{"formula": "V3Ga", "sg": "Fm-3m", "xc": "r²SCAN", "density [g/cm³]": 6.62, "energy above competing phases [meV/atom]": -53, "cohesive energy [eV/atom]": 4.49, "expt.": "V3Ga (A15 (Cr3Si type), Pm-3n): density 6.6 g/cm³"}
{"formula": "Cu3Be2Zn", "sg": "P4/mmm", "xc": "r²SCAN", "magnetic moment [μB/atom]": 0.00}